DFT results

Q: What does HSE give for tetragonal CrMgRh₂ (No. 123)?
A: The density of states within about 0.2 eV of the Fermi energy is 0.431 states/eV per atom, the degree of spin polarisation around E_F is 50.81 %, the arithmetic mean of the Voigt and Reuss shear moduli is 74.09 GPa, the polycrystalline Young's modulus (Hill) is 189.3 GPa, the C11 is 215.7 GPa and the C12 is 107.5 GPa.

Q: What does GGA-PBEsol give for tetragonal CaMnP₂W (No. 119) (uniaxial strain ε = -2% along [100])?
A: The magnetization M is 0.45 μ_B/atom.

Q: What does r²SCAN give for tetragonal O₄WY (No. 88) (at 9 GPa)?
A: The density of states within about 0.4 eV of the Fermi energy is 0.550 states/eV per atom.

Task: estimate the r²SCAN result for orthorhombic ordered ScNb₃As₀.₅P₁.₅ (No. 38).
Answer: formation energy -0.91 eV per atom

Q: What does r²SCAN give for rhombohedral ordered Ti₀.₅Hf₀.₅N (No. 166) (at 4 GPa)?
A: The a-axis lattice constant is 3.102 Å, the c-axis length is 15.04 Å, the calculated density is 10.11 g/cm^3, the mean distance to the closest neighbouring atom is 2.177 Å, the shortest Hf–neighbor distance in the first coordination shell is 2.205 Å and the maximum distance from Hf to its first-shell neighbors is 2.205 Å.

Q: What does MACE-MPA-0 (machine-learned potential) give for hexagonal TiYZr₆ (No. 187) (remark: without LO-TO splitting)?
A: The ω_max(Γ) is 129 cm-1.

Q: What does GGA-PBEsol give for rhombohedral Cr₃FeTa₂ (No. 166)?
A: The calculated density is 12.08 g/cm^3, the mean distance to the closest neighbouring atom is 2.526 Å, the a-axis lattice constant is 4.758 Å, the c-axis length is 12.07 Å and the mean Ta-site bond distance (CN = 16) is 2.854 Å.

Task: estimate the HSE result for orthorhombic CdPb₃SSe₃ (No. 71) (Imm2 ordered phase, 42% dissimilar pairs).
Answer: computed electronic band gap 0.71 eV

Q: What does GGA-PBEsol give for trigonal Ge₂NiPdPt₂ (No. 156)?
A: The density of states within about 0.2 eV of the Fermi energy is 0.397 states/eV per atom.

Q: What does r²SCAN+D3(BJ) give for triclinic C₁₄H₁₄N₄S₄ (No. 2)?
A: The formation energy is 0.01 eV per atom.

Q: What does r²SCAN give for tetragonal GePtTi (No. 129) (+2.25% (001) biaxial strain)?
A: The a-axis lattice constant is 4.504 Å, the c-axis length is 5.595 Å, the calculated density is 9.235 g/cm^3, the mean distance to the closest neighbouring atom is 2.630 Å, the shortest Ti–neighbor distance in the first coordination shell is 2.582 Å and the maximum distance from Ti to its first-shell neighbors is 3.185 Å.

Q: What does DFT-LDA give for monoclinic Ni₂PbV (No. 11) (remark: doubtful: it includes the strain energy of another functional's geometry)?
A: The formation energy is 0.16 eV per atom.